Calculated properties

Q: What does r2SCAN molecular dynamics give for the recoil ejection of N from the surface of initially clean Mo(110) with 4.8 N atoms added per nm² (T = 0 K, cell area A = 0.84 nm², outward recoil ⊥ surface, outermost N bound to 3 substrate Mo atoms) (remark: not checked against measurements)?
A: The estimated final outward KE of ejected N following a recoil of 7.613 eV is 0.13 eV and the estimated final outward KE of ejected N following a recoil of 10.32 eV is 3.01 eV.